PET-OMAD-S (machine-learned potential) predicts that substitutional sulfur on the phosphorus site in Sr4PSe2 in Cmcm, no. 63 (1/6 substitution) has a ΔE_sub of -1.12 eV.

HSE12 predicts that SnSb4Se7 in P21/m, no. 11 has a calculated widest DOS gap near the Fermi level EF of 0.858 eV and a calculated HOMO-LUMO energy gap ΔEHL of 0.858 eV.

r2SCAN+SOC predicts that the neutral niobium vacancy in LaNb2Al4 in I4/mmm, no. 139 (28-site supercell) has an electronic DOS in a window of about ±0.4 eV centered on the Fermi energy of 0.635 states/eV per atom.

hybrid DFT (HSE06) gives the (100) surface of BaMgO2 in P4/nmm (11.8 Å film) a calculated energy band gap of 3.84 eV.

DFT (r2SCAN) gives BaTiN2 in P4/nmm, no. 129 a V/N of 16.0 Å3/atom.

DFT-LDA predicts that substitutional titanium on the zirconium site in ZrFe2 in I41/amd, no. 141 (-1.5% (001) epitaxial strain, dopant fraction 1/8) (remark: doubtful: it includes the strain energy of another functional's geometry) has a ΔE_sub of 0.00 eV.

DFT-LDA gives the (11-20) surface of Al5PAsSb3 in R3m (4.2 Å film) (remark: doubtful: it includes the strain energy of another functional's geometry) a surface formation energy of 0.64 J m⁻².

hybrid DFT (HSE06) gives substitutional chlorine on the tellurium site in In4BiTe2 in I41/amd, no. 141 (1/8 substitution) a calculated HOMO-LUMO energy gap ΔEHL of 0.000 eV.

GAM gives a sheet of silver tetrachloroaurate an electron affinity χ of 5.92 eV.

DFT (r2SCAN) gives neutral interstitial tin in Ti6Sn2O in P-3m1, no. 164 (27-site supercell) an electronic DOS in a window of about ±0.4 eV centered on the Fermi energy of 0.801 states/eV per atom.

hybrid DFT (HSE06) predicts that Mo4CoGaSe8 in F-43m, no. 216 has a highest spin magnetic moment among all atomic sites of 1.783 μ_B.

rVV10 predicts that a neutral indium-on-selenium antisite defect (site 5 of 6) in In5Ga3Te2Se6 in P3m1, no. 156 (48-atom supercell, referenced to the pure elements) has an energy of formation of 1.96 eV.

DFT (PBEsol) gives FeCoNi3 in R3m, no. 160 a unit-cell parameter a of 2.456 Å, a c of 30.27 Å, a volumetric mass density of 9.165 g/cm^3, an average nearest-neighbor distance ⟨dNN⟩ of 2.450 Å and a minimum nearest-neighbour distance of 2.440 Å.

HSE03 gives substitutional platinum on the nickel site in ScRhNi4 in F-43m, no. 216 (1/16 substitution) (remark: doubtful: the cells may be in different spin or electronic states, so their differences needn't come from the stated change) an electronic DOS in a window of about ±0.4 eV centered on the Fermi energy of 0.463 states/eV per atom, a spin polarisation of the electronic states near the Fermi level of -47.36 %, a net spin magnetic moment per cell of 12.57 μ_B and a highest spin magnetic moment among all atomic sites of 0.966 μ_B.

mBEEF gives Hf2RuGe2 in P4/mbm, no. 127 an electronic DOS in a window of about ±0.4 eV centered on the Fermi energy of 0.371 states/eV per atom.

hybrid DFT (HSE06) gives substitutional carbon on the selenium site in chalcopyrite copper aluminium diselenide (x_C = 12.5%) a calculated widest DOS gap near the Fermi level EF of 1.754 eV, a calculated HOMO-LUMO energy gap ΔEHL of 0.264 eV, a net spin magnetic moment per cell of 0.000 μ_B and a highest spin magnetic moment among all atomic sites of 0.000 μ_B. Experimentally, undoped CuAlSe2 (I-42d) has a band gap of 2.67 eV (direct).

DFT (r2SCAN) gives YAgSe2 in P-3m1, no. 164 a formation energy from the elements of -1.42 eV atom⁻¹.

SevenNet-l3i5 (machine-learned potential) gives Pt8Sn in I4/mmm an elastic stiffness c44 of 59.24 GPa, a frequency of the highest optical mode at Γ in the computed cell of 151.8 cm-1, a Poisson's ratio (Voigt–Reuss–Hill average) of 0.407, a longitudinal acoustic velocity (polycrystalline average) of 3.826 km s⁻¹, a polycrystalline transverse sound velocity of 1.513 km s⁻¹ and a θD from the mean sound velocity of 201.5 K.

DFT (r2SCAN) gives Rh4P4SeS3 in R3, no. 146 (remark: doubtful) a me* of 1.25 m_e.

DFT (r2SCAN) predicts that the (1 1 0) surface plane of TaWCr2 in Fm-3m, no. 225 (film 8.6 angstroms in thickness) has a vacuum work function of 4.78 eV.

rVV10 predicts that substitutional chromium on the copper site in CuAuF5 in C2/c, no. 15 (1/4 substitution) has a ΔE_sub of -3.87 eV.

r2SCAN+D3(BJ)+SOC predicts that a neutral tellurium-on-scandium antisite defect (next to 3 As and 3 Te) in Sc3As2Te in P63/mmc, no. 194 (48-site supercell) has an electronic DOS in a window of about ±0.4 eV centered on the Fermi energy of 0.332 states/eV per atom.

DFT (PBEsol) gives a (110) film of Sr2Au2Bi (about 14 Å thick, orientation given in the ordered crystal's axes, with barium in place of the outermost strontium) (remark: doubtful) a vacuum work function of 2.09 eV.

DFT-LDA gives Sb substituting for Se in cubic Na3PSe4 in I-43m (1 in 16) a net spin magnetic moment per cell of 1 μ_B and a highest spin magnetic moment among all atomic sites of 0.247 μ_B.

r2SCAN+rVV10 predicts that the (1 1 1) surface plane of Ir6Al2B in Fm-3m, no. 225 (film 4.5 angstroms in thickness) has an electronic DOS in a window of about ±0.2 eV centered on the Fermi energy of 0.860 states/eV per atom.

hybrid DFT (HSE06) gives a neutral Mo-on-Ru antisite (next to 3 Mo, 8 Ru and 1 W) in WMoRu6 in P-3m1 (48-atom cell, from the pure elements) (remark: doubtful: it includes the strain energy of another functional's geometry) an energy of formation of 0.46 eV.

DFT-LDA gives the neutral selenium vacancy (site 2 of 8) in ZrSn4S2Se8 in P1, no. 1 (30-atom supercell, referenced to the pure elements) (remark: doubtful: it includes the strain energy of another functional's geometry) an energy of formation of 0.91 eV.

DFT (PBEsol) gives TaMoAs4 in P2/m, no. 10 an electronic DOS in a window of about ±0.4 eV centered on the Fermi energy of 0.348 states/eV per atom, a Voigt–Reuss–Hill shear modulus of 92.46 GPa, an E_VRH of 230.2 GPa, a frequency of the highest optical mode at Γ in the computed cell of 292.1 cm-1, a Poisson's ratio (Voigt–Reuss–Hill average) of 0.245 and a longitudinal acoustic velocity (polycrystalline average) of 5.414 km s⁻¹.

hybrid DFT (HSE06) predicts that Ba3Pd2PtMn3Ga3 in Cm, no. 8 has a calculated energy band gap of 0.00 eV.

HSEsol predicts that the (0 1 0) surface plane of Sc5BiSe4 in Immm, no. 71 (film 8.3 angstroms in thickness) has an electronic DOS in a window of about ±0.2 eV centered on the Fermi energy of 0.424 states/eV per atom.

DFT-LDA gives the (0 0 1) surface plane of Ir2NiO6 in P42/mnm, no. 136 (film 9.2 angstroms in thickness) (remark: doubtful: it includes the strain energy of another functional's geometry) a surface formation energy of 3.12 J m⁻².

DFT (r2SCAN) gives Ba2Mg2PbGe in Imma an average distance between Ge and its 4 nearest neighbours of 2.863 Å.